Computed values

Compound, System, Theory, Remark, Result
a free-standing (010) film of 6 cation layers cut from polar orthorhombic (Pca21) ZrO2, "polar axis c, with 1 × (O replaced by 2 F) on each face per 27 Å² cell", one-shot HSE06 on r2SCAN+rVV10 orbitals and geometries, not checked against measurements; the k-mesh can miss a band edge, "electron affinity from the bulk CBM, averaged over both surfaces 4.00 eV"
isolated slab with 5 metal-atom layers built from bulk P42/nmc Hf0.5Zr0.5O2 in the (101) orientation, "(hkl) in the 3.6 × 3.6 × 5.2 Å cell setting, Hf/Zr ordered in alternate planes, in-plane εxx = εyy = +1.5%, no adsorbates", one-shot HSE06 on r2SCAN+rVV10 orbitals and geometries, not checked against measurements; it may have no barrier to the lower form; only metastable; the k-mesh can miss a band edge, "χ (bulk CBM, P⁺ surface) 2.24 eV; Eea relative to the bulk conduction-band edge (negatively polarised face) 2.31 eV"
vacuum-separated HfO2 (111) slab containing 3 cation planes and constructed from the non-centrosymmetric orthorhombic structure (space group Pca2_1), "polar axis ∥ c, uncapped, with in-plane lattice relaxation, areas quoted as cut", HSE06 on r2SCAN+rVV10 geometries, not checked against measurements; the k-mesh can miss a band edge, "χ (bulk CBM, P⁺ surface) 1.21 eV; Eea relative to the bulk conduction-band edge (negatively polarised face) 2.68 eV"